DFT results

An O atom (bonded to 1 In, 1 Ga and 1 Zn; 2.82 Å from the defect) at interstitial H (charge -1; as a hydroxyl; nearest metals Zn at 2.4 Å, Ga at 2.5 Å, Ga at 2.5 Å, In at 2.7 Å and Zn at 3.2 Å) in amorphous InGaZnO4 (a-InGaZnO4) was studied in DFT (r2SCAN) (remark: such values missed their lab check; a learned potential made the glass; metals trap two of the electrons, and in HSE06 such forms are almost never as stable as charge +1; includes a lasting rearrangement of the glass), where its C_Q (e²qQ/h) of ¹⁷O equals 5.16 MHz and its EFG tensor asymmetry equals 0.21.